crystal; space group; case; theory; remark; surface energy γ [J/m²]
ordered Sn₀.₅Si₀.₅O₂(100) surface; P4̄2₁m; 9.1-Å-thick slab; PW91; doubtful: it includes the strain energy of another functional's geometry; 0.80
B₂NAs(010) surface; C2/m; 6.6-Å-thick slab; r2SCAN meta-GGA; doubtful: it includes the strain energy of another functional's geometry; 0.37
Cu3Au-type MnPt₃(111) surface; -; 4.5-Å-thick slab; GGA-PBEsol; doubtful: it includes the strain energy of another functional's geometry; 2.14
Zn2NCl; Pna21; (100) surface, 9.1 Å film; GGA-PBE; doubtful: it includes the strain energy of another functional's geometry; 0.74
Ta₂CuAl(110) surface; Pmmm; 7.0-Å-thick slab; GGA-PBE; -; 2.07
ordered Mg₀.₅Zn₀.₅Te(112̄0) surface; P3m1; 11.2-Å-thick slab; PET-MAD-S 1.6 (machine-learned potential); -; 0.31
Pt2GeSi; Pmn21; (100) surface, 5.5 Å film; GGA-PBEsol; -; 1.53
CoPdNi(100) surface; I4mm; 6.6-Å-thick slab; PET-OMat-S (machine-learned potential); -; 2.02